Computed values

## α-Ga2O3 (R-3c) with Ta on 6.25% of the Ga sites (2.6×10²¹ cm⁻³), periodic array of neutral dopants, at the undoped r2SCAN lattice, no spin-orbit coupling
TASK on r2SCAN geometries results
remark: not checked against measurements; dopant states pin the Fermi level, so the carrier count is an estimate
mean energy of the second-lowest majority-spin Ta d level in the conduction band (above the valence band edge): 6.37 eV
bottom of the second-lowest majority-spin Ta d level in the conduction band (above the valence band edge): 6.24 eV
top of the second-lowest majority-spin Ta d level in the conduction band (above the valence band edge): 6.49 eV
filling of the second-lowest majority-spin Ta d level in the conduction band: 0.0 %
share on Ta of the second-lowest majority-spin Ta d level in the conduction band: 73 %